Computed values

DFT (r2SCAN) run on cubic Hf6OZn6 (#227) finished: wavelength (dip in reflectance) = 690 nm, reflectance (dip in reflectance) = 49 %
r2SCAN+rVV10 run on tetragonal BaPbSeTe (#123) finished: nearest neighbours (Ba–Se) = 3.26 Å, nearest neighbours (Pb–Te) = 3.26 Å
DFT (r2SCAN) run on YRhAs (P-62m) finished: energy of formation = -1.23 eV per atom
r2SCAN+U run on monoclinic La2MnO5 (#14) finished: nearest neighbours (Mn–O) = 1.84 Å, nearest neighbours (La–O) = 2.35 Å